Computed values

the gas-phase ion-pair formation e⁻ + AlH(NMe2) → Al(NMe2)⁺ + H⁻ + e⁻ was studied in PBE0-D3(BJ)//ωB97X-D3(BJ) (remark: not checked against measurements), where its Eth (thermochemical, 0 K) equals 8.92 eV.
O interstitial in amorphous In-Ga-Zn-O (In:Ga:Zn = 1:4:1) (at a site where it rests at charge 0 as a peroxide ion, with O bonded to Ga at 1.85 Å, and O bonded to Ga at 1.87 Å, Ga at 2.26 Å) was studied in DFT-r2SCAN (remark: a learned potential made the glass; not checked against measurements, and a related check on crystals missed; the RPA puts such levels lower in energy; one site in one model; includes a lasting rearrangement of the glass), where its (0/-2) CTL below the CBM equals 1.23 eV.
Within HISS, V_O + H near the interface of a-HfO2 on a-InGaZnO4 (2.4 Å deep in a-InGaZnO4, measured from interface 1) (remark: one site in one model; shallow levels aren't counted; the passivant doesn't stay bonded at the defect; includes a wider rearrangement of the stack; its depth differs with its charge) is found to have a stable charge q between the valence and conduction band edges of a-InGaZnO4 of 3 e.
Within DFT-HSE06, a tungsten-on-hafnium substitution (WHf) in monoclinic hafnium oxide (P2_1/c, #14) (charge +1, spin 1/2, about C1 symmetry, nucleus: O with 1 W at 1.91 Å and 2 Hf at 2.15 to 2.19 Å, 1.91 Å from the atom with the most spin) is found to have a p-projected spin magnetization within the atom's PAW sphere of 0.002 electrons.
the reaction Nb(CH2)* → Nb* + CH2* on Si-terminated NbSi2(10-12) was studied in harmonic transition-state theory on rev-vdW-DF2 (remark: this method missed its lab check on barriers; the surface itself rearranges), where its log10 of the site-normalized backward rate constant in s⁻¹ at unit coverages, 300 °C equals 6.7.
Pca2₁ HfO2 with Al on 6.25% and Ta on 6.25% of the cation sites ((001) epitaxial film, 0% biaxial strain, alloy modeled by one Hf28Al2Ta2O64 SQS) was studied in DFT-r2SCAN (remark: not checked against measurements), where its one third of the trace of the static dielectric tensor at fixed strain equals 22.8, its through-thickness static dielectric constant at fixed strain equals 24.4, its ⟨ε∞⟩ equals 4.69, its static dielectric constant for E ∥ a (long axis), clamped cell equals 19.1, its clamped static relative permittivity along b equals 25.1 and its static dielectric constant along the polar c axis at fixed strain equals 24.4.
Within r²SCAN+rVV10, HfI4 on the bare RuAl(110) surface (coverage 1.00 × 10¹⁴ cm⁻², molecular state) (remark: partly dissociated, with a bond stretched by over 18%) is found to have an E_def(surface) of 0.41 eV, an adsorbate deformation energy of 4.59 eV, a ΔE_int of the deformed adsorbate and slab of -10.22 eV, an E_ads,nl (nonlocal dispersion part of the adsorption energy) of -1.13 eV, an adsorption ΔZPE of 0.00 eV and a largest harmonic wavenumber of the adsorbed species of 226 cm⁻¹.
Within ωB97M-V//PBE0-D3(BJ), the gas-phase reaction Ga(OMe)3 + NH3 → Ga(NH2)(OMe)2 + MeOH (remark: not checked against measurements; the saddle lies below the separated products; the reactants first form a complex; the barrier from the reactants' complex may be much higher) is found to have a Δ‡H (one step, 298 K, from separated reactants) of -25.1 kJ/mol, a one-step Gibbs activation energy at 298 K and 1 bar with respect to the free reactants of 21 kJ/mol, a one-step Gibbs activation energy at 500 K and 1 bar with respect to the free reactants of 52 kJ/mol and a one-step Gibbs activation energy at 700 K and 1 bar with respect to the free reactants of 82 kJ/mol.
adsorbed TiCl4 on the clean (001) surface of C54-TiSi2 (coverage 0.64 per nm², reacted: split into TiCl3 (on Si and Ti) and Cl (on Ti), 1 Ti-Cl bond opened) was studied in optB88-vdW (remark: the thin slab distorts; the surface is metastable, as it has a lower form), where its closest bonding distance of adsorbate Cl to surface Ti equals 2.28 Å.
the hafnium osmium germanide HfOsGe (P-62m, #189) (relaxed using the r2SCAN functional) was studied in DFT-HSE06, where its average carrier speed at the Fermi level equals 6.65 ×10⁵ m/s.
polar orthorhombic (Pca21) Hf0.5Zr0.5O2 with La on 6.25% of the cation sites and compensating vacancies on 1.56% of the O sites ((001) film at 0% biaxial strain, one quasi-random Hf15Zr15La2O63 cell, uniform polarization reversal through the tetragonal structure) was studied in r²SCAN+rVV10 (remark: the tetragonal structure is distorted), where its mean anion–cation relative displacement equals 0.516 Å and its effective charge of an anion over its travel equals -1.96 e.
the gas-phase dissociative electron attachment e⁻ + RhCp(CO)(NMe3) → Rh(CO)(NMe3) + Cp⁻ was studied in PBE0-D3(BJ)//ωB97X-D3(BJ) (remark: not checked against measurements), where its Eth (thermochemical, 0 K) equals 1.23 eV.